Calculated properties

## o-HfO2 in Pca21, orthorhombic, Ti(Hf)–V(O) pair, charge -2, spin 1, on the O site with 4 Hf at a mean 2.18 Å, about C1 symmetry, nucleus: Hf with 6 O at 2.06 to 2.32 Å, 3.32 Å from the atom with the most spin
DD-PBE0 on HSE06 geometries results
remark: the electron may be partly the host's own
net spin on the atom (in its Voronoi cell): 0.029 electrons

## beta-SiC, B(C)–V(C) pair, 3C polytype, charge 0, spin 1/2, about Cs symmetry, nucleus: Si with 3 C at 1.86 to 1.91 Å, 3.19 Å from the atom with the most spin, mean of 2 alike
r²SCAN on HSE06 geometries results
net spin on the atom (in its Voronoi cell): 0.148 electrons

## monoclinic ZrO2 in P21/c, Cl on O's site next to Hf on Zr's site, charge 0, spin 1/2, on the O site with 3 Zr at a mean 2.09 Å, about C1 symmetry, nucleus: Zr with 7 O at 2.06 to 2.30 Å, 3.3 Å from the atom with the most spin
PBEsol on HSE06 geometries results
net spin on the atom (in its Voronoi cell): 0.027 electrons

## A-La2O3, Al(La)–Zr(La) pair, charge 0, spin 1/2, about Cs symmetry, nucleus: Zr with 5 O at 2.05 to 2.34 Å and 1 Al at 3.12 Å, part of the defect and with the most spin
DD-PBE0 on HSE06 geometries results
remark: this charge is never the stable one
net spin on the atom (in its Voronoi cell): 0.461 electrons

## ZrHfO4 in Pc, monoclinic, Au(Hf), polar orthorhombic phase, Hf and Zr in alternate (001) planes, charge -2, spin 1/2, about C1 symmetry, nucleus: Hf with 7 O at 2.05 to 2.26 Å, 3.68 Å from the atom with the most spin
PBEsol on HSE06 geometries results
net spin on the atom (in its Voronoi cell): 0.004 electrons

## cubic Y2O3, Ge(Y)–O(i) pair, charge 0, spin 1/2, on the Y site with 6 O at a mean 2.28 Å, about C1 symmetry, nucleus: Y with 7 O at 2.18 to 2.61 Å, 2.18 Å from the atom with the most spin
DFT-HSE06 results
remark: this charge is never the stable one
net spin on the atom (in its Voronoi cell): -0.008 electrons
net s spin on the atom (in its PAW sphere): -0.001 electrons
net p spin on the atom (in its PAW sphere): -0.003 electrons
net d spin on the atom (in its PAW sphere): -0.010 electrons

## zircon-type ZrSiO4, La(Zr)–N(O) pair, charge +1, spin 1/2, about C1 symmetry, nucleus: La with 7 O at 2.29 to 2.47 Å and 1 N at 2.64 Å, part of the defect, 2.64 Å from the atom with the most spin
DD-PBE0 on HSE06 geometries results
remark: a lower, rearranged state exists
net spin on the atom (in its Voronoi cell): 0.016 electrons

## Si, Au(Si)–Fe(i) pair, charge +1, spin 1, about Cs symmetry, nucleus: Si with 4 Si at 2.34 to 2.36 Å, 5.93 Å from the atom with the most spin
r²SCAN on HSE06 geometries results
remark: may be spin-contaminated
net spin on the atom (in its Voronoi cell): -0.026 electrons